Computed values

(001) silicon with Hf$_{0.5}$Zr$_{0.5}$O$_2$ over an interlayer of SiO$_2$, O vacancy (charge 0; 2.8 Å into the amorphous Hf0.5Zr0.5O2 from the SiO2/Hf0.5Zr0.5O2 interface nearest the channel's lower face; nearest its centre are Hf at 2.1 Å, Zr at 2.1 Å and Zr at 2.3 Å) in a stack | PBEsol on HSE06 geometries (remark: atoms' shifts narrowly missed their lab check; one small model of the interface) | defect-induced Hf 4f core-level binding-energy shift without final-state effects, for an individual atom 3.6 Å from the defect centre -0.01 eV | defect-induced O 1s BE shift without final-state effects (mean of 2 atoms 3.7 Å from the defect center) 0.00 eV | defect-induced O 1s core-level binding-energy shift without final-state effects, for an individual atom 3.9 Å from the defect centre 0.00 eV
monoclinic HfO2(001) on amorphous SiO2, O vacancy with added 2 F (charge -2; 0.2 Å into the amorphous SiO2 from the interface; nearest its centre are F at 1.1 Å, F at 1.7 Å and O at 2.1 Å) in a stack | PBEsol on HSE06 geometries (remark: atoms' shifts narrowly missed their lab check; one small model of the interface; atoms move off their sites) | defect-induced Hf 4f core-level binding-energy shift without final-state effects, for an individual atom 4.3 Å from the defect centre -0.50 eV
amorphous HfO2 on monolayer WS2, O vacancy (charge 0; 5.2 Å into the amorphous HfO2 from the interface; nearest its centre are Hf at 2.0 Å, Hf at 2.1 Å and Hf at 2.2 Å) in a stack | PBEsol on HSE06+D3(BJ) geometries (remark: atoms' shifts narrowly missed their lab check; one small model of the interface) | defect-induced Hf 4f core-level binding-energy shift without final-state effects, for an individual atom 2.0 Å from the defect centre -0.24 eV | defect-induced Hf 4f core-level binding-energy shift without final-state effects, for an individual atom 2.1 Å from the defect centre -0.24 eV | defect-induced Hf 4f core-level binding-energy shift without final-state effects, for an individual atom 2.2 Å from the defect centre -0.12 eV | defect-induced Hf 4f core-level binding-energy shift without final-state effects, for an individual atom 2.3 Å from the defect centre -0.21 eV | defect-induced O 1s core-level binding-energy shift without final-state effects, for an individual atom 2.3 Å from the defect centre 0.16 eV | defect-induced O 1s BE shift without final-state effects (mean of 2 atoms 2.5 Å from the defect center) 0.14 eV